DFT results

Formula, Symmetry, Case, Method, Remark, Result
β-Si3N4(0001) surface terminated with 6.0 NH2 and 6.0 NH per nm², -, "band of the symmetric N-H stretch of weakly hydrogen-bonded NH2 bonded to Si (the higher in wavenumber of 2 such; 3 modes per cell) at the reacting site after the step N-H* + MoCl5 → N-MoCl4* + HCl, 1.5 nm² cell", DFT (PBEsol), such values missed their lab check in r2SCAN+rVV10; the product may have lower forms, harmonic wavenumber (intensity-weighted mean) 3405 cm-1
wurtzite ZnO, -, "Sn–H complex (Sn_Zn–H_i), charge +1, Cs symmetry, local vibrational mode: the highest of 4, mainly a stretch of O-H", DFT (r2SCAN), -, harmonic wavenumber 3550 cm-1; harmonic wavenumber (D in place of the defect's H) 2579 cm-1; harmonic wavenumber (¹⁸O in place of ¹⁶O at an O 0.97 Å from the defect's H) 3539 cm-1
hydroxylated monoclinic HfO2(-111) with terminal and bridging OH densities of 2.3 and 2.3 nm⁻² respectively, -, "band of the bend of OH bonded to Hf (one mode per cell) at the reacting site before the step O-H* + HfBr4 → O-HfBr3* + HBr, 1.3 nm² cell", rev-vdW-DF2, such values missed their lab check in r2SCAN+rVV10, harmonic wavenumber 680 cm-1
(110)-oriented silicon with hydrogen surface termination outside the reaction site, -, "band of the bend of SiH bonded to three Si (4 modes per cell) at the reacting site before the step Cl* + H* → HCl(g) (at two bonded surface atoms (Ge-Cl and Ge-H)), 1.3 nm² cell", r2SCAN+rVV10, -, harmonic wavenumber (intensity-weighted mean) 623 cm-1; harmonic wavenumber with D in place of H 465 cm-1
hydroxyl-covered (0001) face of alpha-Al2O3 with 15.3 bridged OH groups/nm², -, "band of the bend of OH bonded to two Al (the 2nd highest in wavenumber of 4 such; 2 modes per cell) at the reacting site before the step O-H* + SiMe3Cl → O-SiMe3* + HCl, 1.4 nm² cell", rev-vdW-DF2, such values missed their lab check in r2SCAN+rVV10, harmonic wavenumber (intensity-weighted mean) 897 cm-1
ordered Hf0.5Zr0.5O2, "Pc, No. 7", "Si on the Hf site (SiHf), polar orthorhombic phase, Hf and Zr in alternate (001) planes, charge 0, C1 symmetry, local vibrational mode: the highest of 3", DFT (r2SCAN), "its lab check passed, but had no case like this; the structure may be metastable in r2SCAN", harmonic wavenumber 981 cm-1; harmonic wavenumber (³⁰Si in place of ²⁸Si at the defect's Si) 966 cm-1; harmonic wavenumber (¹⁸O in place of ¹⁶O at an O 1.62 Å from the defect's Si) 963 cm-1
alpha-quartz SiO2, P3221, "B on Si's site next to interstitial Na, charge +1, C1 symmetry, local vibrational mode: the 4th highest of 4, in a phonon gap", DFT (r2SCAN), "its lab check passed, but had no case like this; may lie within the host's longitudinal optical band", harmonic wavenumber 888 cm-1; harmonic wavenumber (¹⁰B in place of ¹¹B at the defect's B) 894 cm-1
4H-SiC, P63mc, "interstitial N next to interstitial O, 4H polytype, charge -1, Cs symmetry, local vibrational mode: the highest of 5, mainly a stretch of C-N", PBEsol at r2SCAN's lattice, -, harmonic wavenumber 1255 cm-1
zincblende Si0.5Ge0.5, -, "P–H complex (P_Si–H_i), an ordered alloy, charge 0, C3v symmetry, local vibrational mode: the highest of 2, mainly a stretch of P-H", DFT (r2SCAN), "may depend on the cell's size and k-points; rough, as the stretch pulls hard on its neighbours", harmonic wavenumber 1775 cm-1; harmonic wavenumber (D in place of the defect's H) 1269 cm-1
gaseous NbOF⁺, -, "doublet, cation of: fluorooxoniobium", ωB97X-D3(BJ), -, harmonic wavenumber (mode 1 of 3 in ascending order) 228 cm-1; harmonic wavenumber (mode 2 of 3 in ascending order) 735 cm-1; harmonic wavenumber (mode 3 of 3 in ascending order) 1139 cm-1
baddeleyite (ZrO2), -, "N in an interstitial position (N_i), charge +1, C1 symmetry, local vibrational mode: the only one", HSE06 at r2SCAN's lattice, "its lab check passed, but had no case like this", harmonic wavenumber 950 cm-1
bixbyite In2O3, Ia-3, "N on O's site next to Si on In's site, charge +3, C1 symmetry, local vibrational mode: the 2nd highest of 6, shared by the defect's N and Si", HSE06 at r2SCAN's lattice, "its lab check passed, but had no case like this", harmonic wavenumber 791 cm-1
gaseous Ge(SH)⁺, -, "singlet, cation of: (sulfanyl)germanium", ωB97X-D3(BJ), -, harmonic wavenumber (mode 1 of 3 in ascending order) 473 cm-1; harmonic wavenumber (mode 2 of 3 in ascending order) 584 cm-1; harmonic wavenumber (mode 3 of 3 in ascending order) 2650 cm-1
diamond-cubic Ge, -, "substitutional Si impurity (SiGe), at the measured lattice, charge 0, Td symmetry, local vibrational mode: the only one, 3-fold degenerate", DFT (PBEsol), -, "harmonic wavenumber (64-site cell, one k-point) 378 cm-1"
bare AlN(10-10), -, "band of the symmetric Si-C stretch of CH3 bonded to Si (mixed with the skeletal bend at Al bonded to four N; one mode per cell) at the reacting site after the step SiMe3(NMe2) → SiMe3* + NMe2*, 0.9 nm² cell", r2SCAN+rVV10, the product may have lower forms, harmonic wavenumber 647 cm-1; harmonic wavenumber with D in place of H 598 cm-1
zincblende GaAs, -, "H–H complex (H_i–H_i), charge 0, Cs but nearly D2d symmetry, local vibrational mode: the 3rd highest of 4, mainly a rattling of the whole H2 molecule", DFT (r2SCAN), -, "harmonic wavenumber 710 cm-1; harmonic wavenumber (64-site cell, one k-point) 718 cm-1; harmonic wavenumber (D in place of H at both of the defect's H) 505 cm-1"
monoclinic Ga2O3, -, "C on the O site (CO), charge +4, at a 4-fold site of Ga and a 3-fold site of O, C1 symmetry, local vibrational mode: the 3rd highest of 3 found about its light atoms, mostly of atoms other than the defect's C", RPBE at r2SCAN's lattice, "its lab check passed, but had no case like this; further local modes may be missing", "harmonic wavenumber (80-site cell, one k-point) 1035 cm-1"
gaseous TiCl2Br⁺, -, "singlet, cation of: bromodichlorotitanium", ωB97X-D3(BJ), -, harmonic wavenumber (mode 1 of 6 in ascending order) 94 cm-1; harmonic wavenumber (mode 2 of 6 in ascending order) 113 cm-1; harmonic wavenumber (mode 3 of 6 in ascending order) 126 cm-1; harmonic wavenumber (mode 4 of 6 in ascending order) 404 cm-1; harmonic wavenumber (mode 5 of 6 in ascending order) 546 cm-1; harmonic wavenumber (mode 6 of 6 in ascending order) 588 cm-1
gaseous ZrOF2⁻, -, "doublet, anion of: difluorooxozirconium", ωB97X-D3(BJ), -, harmonic wavenumber (mode 1 of 6 in ascending order) 128 cm-1; harmonic wavenumber (mode 2 of 6 in ascending order) 178 cm-1; harmonic wavenumber (mode 3 of 6 in ascending order) 222 cm-1; harmonic wavenumber (mode 4 of 6 in ascending order) 543 cm-1; harmonic wavenumber (mode 5 of 6 in ascending order) 561 cm-1; harmonic wavenumber (mode 6 of 6 in ascending order) 907 cm-1
hafnon (HfSiO4), -, "P–H complex (P_Si–H_i), charge 0, Cs symmetry, local vibrational mode: the highest of 6, mainly a stretch of P-H", DFT (r2SCAN), "rough, as the stretch pulls hard on its neighbours", harmonic wavenumber 2618 cm-1; harmonic wavenumber (D in place of the defect's H) 1874 cm-1
hexagonal GaN, -, "S–H complex (S_N–H_i), charge 0, Cs symmetry, local vibrational mode: the 2nd highest of 3", PBEsol at r2SCAN's lattice, -, harmonic wavenumber 1307 cm-1
gaseous NCl2Br⁻, -, "doublet, much stretched, anion of: bromodichloroamine", ωB97X-D3(BJ), -, harmonic wavenumber (mode 1 of 6 in ascending order) 82 cm-1; harmonic wavenumber (mode 2 of 6 in ascending order) 84 cm-1; harmonic wavenumber (mode 3 of 6 in ascending order) 180 cm-1; harmonic wavenumber (mode 4 of 6 in ascending order) 323 cm-1; harmonic wavenumber (mode 5 of 6 in ascending order) 649 cm-1; harmonic wavenumber (mode 6 of 6 in ascending order) 705 cm-1
gaseous TiHCl⁺, -, "doublet, cation of: chlorohydridotitanium", ωB97X-D3(BJ), -, harmonic wavenumber (mode 1 of 3 in ascending order) 374 cm-1; harmonic wavenumber (mode 2 of 3 in ascending order) 564 cm-1; harmonic wavenumber (mode 3 of 3 in ascending order) 1879 cm-1
amorphous Ta2O5 surface with 4.7 OH groups per nm², -, "band of the O-H stretch of OH bonded to Ta (3 modes per cell), 1.3 nm² cell", DFT (PBEsol), "such values missed their lab check in r2SCAN+rVV10; one small patch, and a learned potential made the glass", harmonic wavenumber (intensity-weighted mean) 3735 cm-1